DFT results

* Rb2VNbO6 (Fm-3m), on the lattice of Rb2TaNbO6: rSCAN calculated VBM–CBM gap 0.71 eV
* Zr3HfO8 (Amm2), (001) biaxial strain, ε∥ = -3%, ε⊥ = 0: r2SCAN effective mass of electrons 0.93 m0
* L12 Ni3Si: CHGNet 0.3.0 (machine-learned potential) polycrystalline longitudinal sound velocity 5.917 km/s, transverse wave speed cT in a polycrystalline solid 2.399 km/s, Debye temperature derived from elastic moduli 367.2 K
* Al2GaSbAs2 (I-4m2), at 6 gigapascals: PBE (remark: doubtful) orientationally averaged electronic relative permittivity εr,∞ 11.46, orientationally averaged refractive index in the long-wavelength limit 3.385